Simulation summary

crystal	space group	case	theory	remark	result	observed
rhombohedral barium titanium oxide	-	Ru at an interstitial site (Ru$_\text{i}$)	HSE	a lower state may be missing; this method missed its lab check on levels	ZPL energy for hole capture by the +2 charge state 2.13 eV; lattice relaxation energy for hole capture by the +2 charge state 1.15 eV; mean phonon energy ħω for hole capture at q = +2 60 meV; lower bound on the Huang–Rhys factor S for hole capture in charge state +2 19.1; classical barrier height E$_{b}$ for nonradiative h⁺ capture at q = +2 0.21 eV; E$_{em}$ (radiative h⁺ capture, initial charge +2) 0.99 eV	-
1L WSe$_{2}$ covered by amorphous HfO$_{2}$	-	O atom (bonded to 2 Hf at 1.94 to 1.97 Å with an angle of 110°; 3.3 Å from the defect's centre; 1.3 Å into the amorphous HfO2 from the interface) at an O vacancy (charge 0; 4.2 Å into the amorphous HfO2 from the interface) in a stack	PBEsol ΔSCF on HSE06+D3(BJ) geometries	atoms' shifts narrowly missed their lab check; one small model of the interface	O 1s binding energy shift with respect to the same atom without the defect -0.12 eV; ΔE$_{B}$^initial(O 1s) vs. the same atom without the defect -0.07 eV; O 1s ΔBE, final-state part (with defect minus without, same atom) -0.05 eV	-
wurtzite GaN	P63mc	interstitial Rh, charge -1, atom: N with 3 Ga at 1.85 to 1.95 Å and 1 Rh at 2.08 Å, 2.1 Å from the defect	r2SCAN ΔSCF	such values missed their lab check	E$_{B}$(N 1s) − E$_{B}$(N 1s, perfect crystal) -1.46 eV; initial-state N 1s binding-energy shift with respect to the pristine crystal -1.20 eV; ΔE$_{B}$(N 1s) due to final-state effects (vs. the pristine host) -0.26 eV	-
o-Hf$_{0.5}$Zr$_{0.5}$O$_{2}$(100) on a-SiO$_{2}$	-	O atom (bonded to 1 Si at 1.58 Å and 1 Hf at 2.06 Å with an angle of 98°; 5.4 Å from the defect's centre; 0.6 Å into the amorphous SiO2 from the interface) at an O vacancy with added H (charge -1; 0.3 Å into the amorphous SiO2 from the interface) in a stack	PBEsol ΔSCF on HSE06 geometries	atoms' shifts narrowly missed their lab check; one small model of the interface; the alloy is an ordered stand-in; atoms move off their sites	O 1s binding energy shift with respect to the same atom without the defect -0.16 eV; ΔE$_{B}$^initial(O 1s) vs. the same atom without the defect -0.18 eV; O 1s ΔBE, final-state part (with defect minus without, same atom) 0.02 eV	-
interstitial O atom close to the interface between SiO$_{2}$ and Si(001) (model no. 2)	-	2.4 Å into the Si from interface 1, bonded to 2 Si at charge 0, Fermi level at the VBM of Si, against O2 molecules	HISS	one site in one model; not checked against measurements	E$_{form}$(q = 0) -3.16 eV	-
amino-functionalized (001) facet of monoclinic-phase HfO$_{2}$, carrying 3.8 NH$_{2}$ bridges and 3.8 OH bridges per nm²	-	C atom (in C5HF6O2; bonded to 3 F and C; one of 2 alike) of reacted hexafluoroacetylacetone (enol) (split into C5HF6O2 (on Hf) and H (on O)), surface coverage 0.95 nm⁻²	PBEsol ΔSCF on r2SCAN+rVV10 geometries	not checked against measurements; the surface is metastable, as it has a lower form; other products may be lower; less sure, as electrons probably drifted into a level that the hole pulls down	C 1s chemical shift relative to C bonded to 3 F and C in gas-phase Hhfac, mean of 2 such atoms -2.17 eV	-
In-Zn-O in the amorphous phase (In:Zn at. ratio 1:2)	-	Zn atom (bonded to 4 O; 2.46 Å from the defect) at an O vacancy holding one H (charge +1; as H on metal; the missing O was bonded to 4 Zn; nearest metals Zn at 1.9 Å, Zn at 1.9 Å, Zn at 2.0 Å, Zn at 2.5 Å and Zn at 3.5 Å)	HSE06 on r2SCAN geometries	such values missed their lab check; a learned potential made the glass	⁶⁷Zn NQCC (C_Q) -18.9 MHz	-
gas-phase reaction [Ca(OMe)2]2 → 2 Ca(OMe)2	-	-	a collision-limit estimate on PBE0-D3(BJ)	not checked against measurements	log10 of the upper limit to the high-pressure-limit rate constant (s⁻¹) at 200 °C -6.9; log10 of the upper limit to the high-pressure-limit rate constant (s⁻¹) at 300 °C -2.4; log10 of the upper limit to the high-pressure-limit rate constant (s⁻¹) at 400 °C 0.7	-
bare surface of amorphous InGaZnO$_{4}$	-	reaction WF6 → WF5* + F* (dissociative adsorption), periodic cell with a 1.16 nm² cross section	HSE06-D3(BJ)//r2SCAN+rVV10	one patch of a glass that a learned potential made; other bonds change too	computed electronic gap of the thin slab model with its surface states in the TS structure 3.01 eV	-
amorphous indium gallium zinc oxide with an atomic ratio of In:Ga:Zn = 2:1:3	-	O atom (bonded to 3 Zn; to 1 In and 3 Zn without the defect; 1.48 Å from the defect) at an O vacancy holding two H (charge +2; as one H on metal and a hydroxyl; the missing O was bonded to 3 In and 1 Zn; nearest metals In at 2.0 Å, Zn at 2.3 Å, In at 2.4 Å, In at 2.8 Å and Zn at 2.8 Å)	r²SCAN	such values missed their lab check; a learned potential made the glass; the sign means little, as η is near 1	C_Q(¹⁷O) 3.04 MHz; asymmetry η$_{Q}$ of the quadrupole coupling tensor 0.95	-
aqueous oxidation of the Si-H bond of SiF$_{3}$-H by H$_{2}$O$_{2}$ with F⁻	-	3 more explicit waters, c(etchant) = 1 mol/L, etchant preassembled, oxidation in multiple steps	ωB97M-V/SMD//B3LYP-D4	this method missed its lab check; the change with temperature is unreliable	ΔG‡ at 80 °C (maximum rise in G from the reactants or any prior on- or off-path minimum) 77.4 kJ/mol; base-10 logarithm of the per-bond Eyring rate in s⁻¹ at 80 °C and a pre-associated etchant concentration of 1 mol L⁻¹ 1.4	-
β-gallia	-	substitutional Be impurity at the Ga site next to a substitutional In impurity at the Ga site (Be$_\text{Ga}$–In$_\text{Ga}$), charge +1, spin 1, on the Ga site with 4 O at a mean 1.84 Å and the Ga site with 6 O at a mean 2.00 Å, about C1 symmetry, nucleus: Ga with 6 O at 1.91 to 2.11 Å, 4.19 Å from the atom with the most spin	PBEsol on HSE06 geometries	the sign means little, as η is near 1	C$_{Q}$(⁶⁹Ga) 12.0 MHz	-
amorphous In-Ga-Zn oxide (In:Ga:Zn = 5:1:3)	-	In atom (bonded to 5 O; 2.68 Å from the defect) at interstitial H (charge -1; as H on metal; nearest metals Zn at 1.7 Å, In at 1.9 Å, In at 2.7 Å, In at 3.3 Å and Ga at 3.3 Å)	r²SCAN	not checked against measurements; a learned potential made the glass; usually not the lowest form at this charge; without the cell's charged background, about 0.2 eV higher per unit of positive charge; with the core hole its sign may differ	initial-state ΔBE(In 1s) vs. the In mean in the defect-free film -0.13 eV; In 1s binding energy shift without final-state effects, relative to the same atom in the absence of the defect -0.08 eV	-
amorphous indium gallium zinc oxide with an atomic ratio of In:Ga:Zn = 2:3:1	-	Ga atom (bonded to 4 O; 1.93 Å from the defect) at an O vacancy (charge +2; the missing O was bonded to 1 In and 2 Ga; nearest metals Ga at 1.9 Å, In at 2.0 Å, Ga at 2.2 Å, In at 2.9 Å and Ga at 3.6 Å)	r²SCAN	not checked against measurements; a learned potential made the glass; includes a lasting rearrangement of the glass; without the cell's charged background, about 0.2 eV higher per unit of positive charge; with the core hole its sign may differ	initial-state ΔBE(Ga 1s) vs. the Ga mean in the defect-free film 0.13 eV; Ga 1s binding energy shift without final-state effects, relative to the same atom in the absence of the defect 0.27 eV	-
Ru(10$\bar{1}$0) with a terrace Cl coverage of 1.1 nm⁻²	-	etch step *RuCl3 + *Cl → RuCl4(g) (the Ru is an adatom, and takes Cl from the terrace), lateral cell area of 0.92 nm²	rev-vdW-DF2//r2SCAN+rVV10	not checked against measurements; a structure isn't fully relaxed; its electronic state is in doubt; r2SCAN+rVV10's magnetism here may be an artefact; the open-shell product is less sure	reaction energy including product desorption 8.19 eV; E$_{des}$(product) 7.64 eV	-
a-Si:H with C_H = 10 at.% (simulation cell: H$_{12}$Si$_{108}$)	-	reaction Si-H + CH3OH → Si-OCH3 + H2 of one molecule with one Si-H bond, at one 1.5 Å bond picked as typical, with the attacked Si bonded to H at 1.50, Si at 2.38, Si at 2.39 and Si at 2.41 Å, and the leaving H to 1 Si, at the transition state	r2SCAN+rVV10	a learned potential made the glass	net atomic charge on the attacked Si (Bader) 0.86 e; AIM charge on the departing hydrogen atom -0.52 e; net Bader charge on the reacting molecule's O -1.32 e; Bader effective charge of the H atom that undergoes transfer 0.47 e	-
amorphous indium gallium zinc oxide with an atomic ratio of In:Ga:Zn = 10:1:1	-	O atom (bonded to 3 In and 1 Zn; 2.77 Å from the defect) at interstitial H (charge -1; as H on metal; nearest metals Zn at 1.8 Å, In at 1.9 Å, In at 2.9 Å, In at 3.3 Å and In at 3.4 Å)	HSE06 on r2SCAN geometries	such values missed their lab check; a learned potential made the glass; the structure isn't a minimum in HSE06; usually not the lowest form at this charge; the sign means little, as η is near 1	C_Q(¹⁷O) 2.08 MHz	-
In-Ga-O in the amorphous phase (In:Ga at. ratio 1:5)	-	Ga atom (neighbours O at 1.81, 1.82, 1.89 and 1.95 Å; nearest metal In at 3.16 Å; 2.56 Å from the defect) at interstitial H (charge +1; as a hydroxyl; nearest metals Ga at 2.4 Å, Ga at 2.5 Å, Ga at 2.6 Å, In at 2.8 Å and Ga at 2.8 Å)	LAK ΔSCF on r2SCAN geometries	not checked against measurements; a learned potential made the glass; without the cell's charged background, about 0.2 eV higher per unit of positive charge	gallium 2p core-level binding energy minus its mean value in the film without defects 0.39 eV	-
the reaction Mo(Cp)* + H* → Mo* + CpH* on Mo/N-terminated β-Mo2N(001)	-	-	harmonic transition-state theory on optB88-vdW//rev-vdW-DF2	the same calculation in rev-vdW-DF2 missed its lab check on barriers; a lower minimum lies just before the saddle; only an estimate, as no saddle converged	log10 of the forward rate constant in s⁻¹ at 200 °C, per site at unit coverages -4.8; log10 of the forward rate constant in s⁻¹ at 300 °C, per site at unit coverages -1.8; log10 of the forward rate constant in s⁻¹ at 400 °C, per site at unit coverages 0.4	-
bilayer of α-In2Se3-type Al2Se3 (fourfold side down) sliding from AbBcA BcCaB to AbBcA CaAbC stacking	-	atomic planes listed from the bottom, A/B/C for anions and a/b/c for cations	rev-vdW-DF2	not checked against measurements	a (fixed at the monolayer value) 3.765 angstrom	-
θ-TaN(0001), with a full layer of NH in the places of the next N	-	band of the bend of NH bonded to three Ta (the 3rd highest in wavenumber of 3 such; 11 modes per cell), 0.9 nm² cell	rev-vdW-DF2	not checked against measurements; an idealized termination	out-of-plane IR intensity per cell 0.0 km/mol	-
amorphous indium gallium zinc oxide with an atomic ratio of In:Ga:Zn = 1:1:4	-	Zn atom (bonded to 5 O; 3.67 Å from the defect) at an O vacancy (charge 0; the missing O was bonded to 1 Ga and 2 Zn; nearest metals Ga at 1.5 Å, Zn at 1.7 Å, Zn at 2.2 Å, Zn at 3.1 Å and Zn at 3.2 Å)	r²SCAN	such values missed their lab check; a learned potential made the glass	⁶⁷Zn NQCC (C_Q) -21.1 MHz; asymmetry η$_{Q}$ of the quadrupole coupling tensor 0.67	-
diamond cubic Si	Fd-3m	Zn on Si's site	r2SCAN with HSE06 band edges	a charge may not be stable	(-1/-2) thermodynamic transition level above the valence band edge 0.65 eV; (-1/-2) thermodynamic transition level below the conduction band edge 0.49 eV	Si (Fd-3m): defect level above the valence band 0.32 eV (for Zn, double acceptor, 0/-, substitutional), defect level below the conduction band 0.55 eV (for Zn, acceptor, second (upper) level, -/2-)
gaseous MoCl	-	name: molybdenum monochloride	G0W0@ωB97X-D3(BJ)//ωB97X-D3(BJ)	not checked against measurements	ionisation energy of occupied level 7, counted from the highest, degenerate levels grouped 12.0 eV; ionisation energy of occupied level 8, counted from the highest, degenerate levels grouped 23.3 eV	-